Simulation summary

Ca$_{3}$Ir$_{4}$Si$_{4}$ (No. 217), crystal structure from r2SCAN; r2SCAN + SOC + Boltzmann transport with a constant mean free path (remark: not checked against measurements); orbital contribution to the transverse MR ratio (3-axis avg., B·λ = 100 T·nm) 2.8 %; orbital contribution to the transverse MR ratio (3-axis avg., B·λ = 1000 T·nm) 62 %; longitudinal orbital magnetoresistance Δρ/ρ at Bℓ = 100 T nm, averaged over three axes 1.7 %; longitudinal orbital magnetoresistance Δρ/ρ at Bℓ = 1000 T nm, averaged over three axes 28 %
aniline adsorbed on Si(100)-(2×1), with one OH and one H on each dimer, and every OH on the same side of the row, coverage 0.85 per nm², intact; rev-vdW-DF2//r2SCAN+rVV10 (remark: not checked against measurements); adsorption energy, defined as E(adsorbate/surface) − E(surface) − E(free adsorbate) -0.76 eV
MFM capacitor at V = 0 (film: Pca21 Hf$_{0.5}$Zr$_{0.5}$O$_{2}$ (001), both electrodes: W (110)), 8 cation planes thick, ordered alloy, at -1% biaxial strain, bcc W strained to fit the film, abrupt single-domain model, polarization counted from cubic fluorite, planes counted from the interface that the polarization points away from; r2SCAN+rVV10 (remark: not checked against measurements); DOS at the Fermi level in cation layer 1 0.089 per eV per cation; DOS at the Fermi level in cation layer 2 0.0046 per eV per cation; DOS at the Fermi level in cation layer 3 0.00024 per eV per cation; DOS at the Fermi level in cation layer 4 1.8e-05 per eV per cation; DOS at the Fermi level in cation layer 5 4.5e-05 per eV per cation; DOS at the Fermi level in cation layer 6 0.00056 per eV per cation
Au (gold) (No. 225), vacancy-mediated Au self-diffusion jump, jump distance 2.92 Å, fractional displacement (0, 0.5, 0.5); PBEsol + a wind-force scattering model (remark: the same calculation in r2SCAN missed its lab check); electron-wind coefficient K = Z*$_{wind}$ ρ for current along the jump (negative for a push along the electron flow) -67 μΩ-cm
amorphous In-Ga-Zn-O (In:Ga:Zn = 4:1:1), O atom (bonded to 3 In; 3.76 Å from the defect) at an O vacancy holding one H (charge -1; as H on metal; the missing O was bonded to 3 In and 1 Zn; nearest metals Ga at 1.7 Å, In at 1.7 Å, In at 2.5 Å, In at 2.9 Å and Zn at 3.2 Å); HSE06 on r2SCAN geometries (remark: such values missed their lab check; a learned potential made the glass; metals trap two of the electrons, and in HSE06 such forms are almost never as stable as charge +1); electric quadrupole coupling constant C_Q of the O-17 nucleus 6.15 MHz
metal–ferroelectric–metal stack (P4mm BaTiO$_{3}$ (001) film, IrAl (001) electrodes with Ir termination, short-circuited), 17-cation-layer film, BaO termination, CsCl-structured IrAl strained to the film lattice, abrupt monodomain model; r2SCAN+rVV10 (remark: not checked against measurements; the electrode is strained by up to 6.2%; carriers spilled into the film in r2SCAN+rVV10, so barriers and fields reflect a pinned band edge, not the interface); out-of-plane electric field in the film (negative when opposite to the polarization) 3.0 MV/cm
bare TiN(100), reaction Si(nPr)Cl3 → SiC3H7Cl2* + Cl* (Si(nPr)Cl3 = trichloro(propyl)silane), 1.16 nm² cell; rev-vdW-DF2//r2SCAN+rVV10 (remark: r2SCAN+rVV10 missed its lab check on barriers; its electronic state is in doubt); activation energy E$_{a}$ referenced to the adsorbed state 1.24 eV; TS energy relative to separated reactants -0.39 eV
the gas-phase ligand exchange MoCl5 + Zn(C2H5)2 → Mo(C2H5)Cl4 + Zn(C2H5)Cl; transition-state theory with Eckart tunneling on PBE0-D3(BJ)//ωB97X-D3(BJ) (remark: not checked against measurements; overstated, as the saddle lies below the reactants); log10 k at 100 °C (high-pressure limit, k in cm³ molecule⁻¹ s⁻¹) -13.3; log10 k at 200 °C (high-pressure limit, k in cm³ molecule⁻¹ s⁻¹) -14.0; log10 k at 300 °C (high-pressure limit, k in cm³ molecule⁻¹ s⁻¹) -14.3; log10 k at 400 °C (high-pressure limit, k in cm³ molecule⁻¹ s⁻¹) -14.6